Calculated properties

[r²SCAN+rVV10 on rev-vdW-DF2 geometries] pristine m-HfO₂(001), ordered monolayer of the thiol C8H18S (R-SH → RS* + H*, R = octyl, H* on a surface anion) (remark: this kind of calculation missed its lab check; at one density or more, includes a rearrangement of the surface): molecular surface concentration (2.53 or 3.79, whichever has the lower energy per molecule) = 2.53 molecules/nm²
[optB88-vdW on rev-vdW-DF2 geometries] clean Cu(111) single-crystal surface, ordered monolayer of the carboxylic acid C13H26O2 (R-COOH → RCOO* + ½ H2, R = dodecyl) (remark: this kind of calculation missed its lab check): SAM packing density with the lowest energy per adsorbate (3.64 vs 4.55 vs 5.21) = 4.55 molecules/nm²
[r²SCAN+rVV10 on rev-vdW-DF2 geometries] clean W(110) single-crystal surface, ordered monolayer of the phosphonic acid C10H6F17O3P (R-PO(OH)2 → RPO3H* + ½ H2, R = 1H,1H,2H,2H-perfluorodecyl) (remark: this kind of calculation missed its lab check): SAM packing density with the lowest energy per adsorbate (2.36 vs 2.83 vs 3.54) = 3.54 molecules/nm²
[rev-vdW-DF2] pristine m-ZrO₂(1̄11), ordered monolayer of the thiol C4H10S (R-SH → RS* + H*, R = butyl, H* on a surface anion) (remark: this kind of calculation missed its lab check; at one density or more, protons moved, so the layer isn't quite the equation's product): molecular surface concentration (2.25 or 4.51, whichever has the lower energy per molecule) = 2.25 molecules/nm²
[BEEF-vdW on rev-vdW-DF2 geometries] TiO₂(101) (anatase, clean surface), ordered monolayer of the carboxylic acid C12H24O2 (R-COOH → RCOO* + H*, R = undecyl, H* on a surface anion) (remark: this kind of calculation missed its lab check): SAM packing density with the lowest energy per adsorbate (2.58 vs 3.45 vs 5.17) = 3.45 molecules/nm²
[BEEF-vdW on rev-vdW-DF2 geometries] clean Ru(0001) single-crystal surface, ordered monolayer of the thiol C4H10S (R-SH → RS* + ½ H2, R = butyl) (remark: this kind of calculation missed its lab check): SAM packing density with the lowest energy per adsorbate (3.97 vs 4.54 vs 5.29) = 5.29 molecules/nm²
[optB88-vdW on rev-vdW-DF2 geometries] pristine m-WO₃(001), ordered monolayer of the carboxylic acid C9H18O2 (R-COOH → RCOO* + H*, R = octyl, H* on a surface anion) (remark: this kind of calculation missed its lab check; at one density or more, protons moved, so the layer isn't quite the equation's product): molecular surface concentration (1.84 or 3.69, whichever has the lower energy per molecule) = 3.69 molecules/nm²
[BEEF-vdW on rev-vdW-DF2 geometries] alpha-phase Al₂O₃ with a clean exposed (0001) plane, ordered monolayer of the carboxylic acid C13H26O2 (R-COOH → RCOO* + H*, R = dodecyl, H* on a surface anion) (remark: this kind of calculation missed its lab check): SAM packing density with the lowest energy per adsorbate (2.56 vs 3.41 vs 5.11) = 3.41 molecules/nm²